First-principles data

gas-phase abstraction reaction (EtCp)Rh(CO)2 + CH3 → Rh(cyclo[C(CH2CH2)CHCHCHCH])(CO)2 + CH4 / PBE0-D3(BJ)//ωB97X-D3(BJ) (remark: the same calculation in ωB97M-V missed its lab check on transition metals' reaction enthalpies) / reaction enthalpy at 298 K -17.3 kJ/mol
gas-phase silylation Mo(CH2CHCH2)Cp(CO)2 + SiH2Cl2 → Mo(SiHCl2)Cp(CO)2 + CH3CHCH2 / r²SCAN-D4//ωB97X-D3(BJ) (remark: not checked against measurements; an atom bridges the metal and another atom in the product) / reaction enthalpy at 298 K 7.9 kJ/mol
gas-phase silyl group transfer between SiH2I2 and SiHCl3 producing SiH2ISiCl3 and HI / CCSD(T)//ωB97X-D3(BJ) (remark: not checked against measurements) / reaction enthalpy at 298 K 74.4 kJ/mol
gas-phase protolysis SiH(N(CH3)2)3 + HCl → SiHCl(N(CH3)2)2 + HN(CH3)2 / r²SCAN-D4//ωB97X-D3(BJ) / reaction enthalpy at 298 K -44.7 kJ/mol
the gas-phase ligand exchange PtF6 + SiH2Cl2 → PtHF5 + SiHCl2F / PBE0-D3(BJ)//ωB97X-D3(BJ) (remark: not checked against measurements; a species has a lower, rearranged form; strong spin-orbit coupling is left out) / reaction enthalpy at 298 K -237.1 kJ/mol
gas-phase protolysis Ru(EtCp)(dmpd) + HCOOH → Ru(HCOO)(dmpd) + EtCpH, EtCpH: 1-ethylcyclopentadiene, dmpd: 2,4-dimethylpentadienyl / ωB97M-V//ωB97X-D3(BJ) (remark: this method missed its lab check on transition metals' reaction enthalpies) / reaction enthalpy at 298 K 153.7 kJ/mol / Gibbs energy of reaction at 100 °C and 1 bar 141.6 kJ/mol / Gibbs energy of reaction at 200 °C and 1 bar 138.5 kJ/mol / Gibbs energy of reaction at 300 °C and 1 bar 135.3 kJ/mol / Gibbs energy of reaction at 400 °C and 1 bar 132.3 kJ/mol
gas-phase reaction between WCl5 and GeH3 yielding WCl4 and GeH3Cl by abstraction / CCSD(T)//ωB97X-D3(BJ) (remark: the same calculation in ωB97M-V missed its lab check on transition metals' reaction enthalpies; strong spin-orbit coupling is left out) / reaction enthalpy at 298 K -148.2 kJ/mol
GeH2F2 + HF → GeHF3 + H2 (gas-phase protonolysis) / PW6B95-D3(BJ)//ωB97X-D3(BJ) / reaction enthalpy at 298 K -58.4 kJ/mol
SnCl2 + HI → SnClI + HCl (gas-phase protonolysis) / CCSD(T)//ωB97X-D3(BJ) / reaction enthalpy at 298 K -15.5 kJ/mol
Ta(CH3)3(NH2)Cl + NH3 → Ta(CH3)3(NH2)2 + HCl (gas-phase protonolysis) / PBE0-D3(BJ)//ωB97X-D3(BJ) (remark: the same calculation in ωB97M-V missed its lab check on transition metals' reaction enthalpies) / reaction enthalpy at 298 K 90.4 kJ/mol
ligand exchange between MoBr4 and SiH3N(CH3)2 to give Mo(N(CH3)2)Br3 and SiH3Br in the gas phase / PW6B95-D3(BJ)//ωB97X-D3(BJ) (remark: not checked against measurements) / reaction enthalpy at 298 K -17.9 kJ/mol
insertion channel of the gas-phase GeH2 + HfF4 reaction leading to Hf(GeH2F)F3 / r²SCAN-D4//ωB97X-D3(BJ) (remark: the same calculation in ωB97M-V missed its lab check on transition metals' reaction enthalpies; the bond is only partly broken in the product) / reaction enthalpy at 298 K -72.4 kJ/mol
gas-phase protolysis NbCp(CO)4 + HI → NbI(CO)4 + CpH / PBE0-D3(BJ)//ωB97X-D3(BJ) (remark: the same calculation in ωB97M-V missed its lab check on transition metals' reaction enthalpies) / reaction enthalpy at 298 K 96.2 kJ/mol
gas-phase insertion NbH3Cp2 + SiCl2 → NbH2(SiHCl2)Cp2 / ωB97M-V//ωB97X-D3(BJ) (remark: this method missed its lab check on transition metals' reaction enthalpies) / reaction enthalpy at 298 K -217.4 kJ/mol / Gibbs energy of reaction at 100 °C and 1 bar -148.9 kJ/mol / Gibbs energy of reaction at 200 °C and 1 bar -130.1 kJ/mol / Gibbs energy of reaction at 300 °C and 1 bar -111.4 kJ/mol / Gibbs energy of reaction at 400 °C and 1 bar -92.9 kJ/mol
the gas-phase silylation Ti(CH3CH(CH3)O)4 + SiH4 → Ti(CH3CH(CH3)O)3(SiH3) + CH3CH(CH3)OH / PBE0-D3(BJ)//ωB97X-D3(BJ) (remark: not checked against measurements) / reaction enthalpy at 298 K 128.0 kJ/mol
HfHF3 + H2 → HfH2F2 + HF (gas-phase protonolysis) / CCSD(T)//ωB97X-D3(BJ) (remark: the same calculation in ωB97M-V missed its lab check on transition metals' reaction enthalpies) / reaction enthalpy at 298 K 220.1 kJ/mol
gas-phase silyl group transfer between BBr3 and SiH2Cl2 producing BBr2SiHCl2 and HBr / PW6B95-D3(BJ)//ωB97X-D3(BJ) (remark: not checked against measurements) / reaction enthalpy at 298 K 74.0 kJ/mol
gas-phase silyl group transfer between TaI5 and SiHCl3 producing Ta(SiCl3)I4 and HI / r²SCAN-D4//ωB97X-D3(BJ) (remark: not checked against measurements; an atom bridges the metal and another atom in the product) / reaction enthalpy at 298 K 106.8 kJ/mol
the gas-phase ligand exchange SnH2(CH3)2 + BH3 → SnH3(CH3) + BH2CH3 / PW6B95-D3(BJ)//ωB97X-D3(BJ) (remark: not checked against measurements) / reaction enthalpy at 298 K -35.0 kJ/mol
gas-phase oxidative addition Cu(hfac) + SiH2Cl2 → Cu(SiH2Cl)(hfac)Cl, hfac: hexafluoroacetylacetonate / ωB97M-V//ωB97X-D3(BJ) (remark: this method missed its lab check on transition metals' reaction enthalpies; a species has a lower, rearranged form; a species is a high-lying triplet, not what would really form) / reaction enthalpy at 298 K 182.1 kJ/mol / Gibbs energy of reaction at 100 °C and 1 bar 236.7 kJ/mol / Gibbs energy of reaction at 200 °C and 1 bar 253.1 kJ/mol / Gibbs energy of reaction at 300 °C and 1 bar 269.6 kJ/mol / Gibbs energy of reaction at 400 °C and 1 bar 286.1 kJ/mol
gas-phase abstraction reaction Al(CH3CH(CH3)O)(CH3)2 + CF3 → Al(CH3C(CH3)O)(CH3)2 + CHF3 / PW6B95-D3(BJ)//ωB97X-D3(BJ) / reaction enthalpy at 298 K -59.8 kJ/mol
exchange reaction WH3(O)F(g) + SiH4(g) → WH4(O)(g) + SiH3F(g) / CCSD(T)//ωB97X-D3(BJ) (remark: not checked against measurements) / reaction enthalpy at 298 K 71.6 kJ/mol
gas-phase protolysis TaH3Cp2 + HBr → TaH3CpBr + CpH / PW6B95-D3(BJ)//ωB97X-D3(BJ) (remark: the same calculation in ωB97M-V missed its lab check on transition metals' reaction enthalpies) / reaction enthalpy at 298 K 75.2 kJ/mol
the gas-phase addition RuO4 + GeH4 → RuO2(GeH3O)(OH) / PBE0-D3(BJ)//ωB97X-D3(BJ) (remark: not checked against measurements) / reaction enthalpy at 298 K -251.5 kJ/mol